Simulation summary

a-InZnO (In:Zn = 1:3), O atom (neighbours In at 2.11 Å (which has 5 O), In at 2.16 Å (6 O), In at 2.23 Å (6 O), Zn at 2.26 Å (4 O), Zn at 2.34 Å (5 O); 2.33 Å from the defect) at interstitial H (charge -1; as H on metal; nearest metals Zn at 1.7 Å, Zn at 1.7 Å, In at 2.6 Å, Zn at 2.8 Å and Zn at 3.0 Å) / r2SCAN meta-GGA (remark: not checked against measurements; a learned potential made the glass; usually not the lowest form at this charge; includes a lasting rearrangement of the glass; without the cell's charged background, about 0.2 eV higher per unit of positive charge; with the core hole its sign may differ) / initial-state O 1s core-level binding energy shift relative to the O average in the defect-free film: -0.35 eV / O 1s binding energy shift without final-state effects, relative to the same atom in the absence of the defect: -0.31 eV
gas-phase reaction MoOCl4 + Si(OH)(CH3)(OSiH3)2 → MoO(OSi(CH3)(OSiH3)2)Cl3 + HCl, second reactant: a molecular model of a silanol beside a methyl; surface modeled: a low-k organosilicate / PW6B95-D3(BJ)//ωB97X-D3(BJ) (remark: not checked against measurements; the new group bends back onto the metal, which a surface may not allow) / ΔH$_{rxn}$ at 298 K: -46.7 kJ mol⁻¹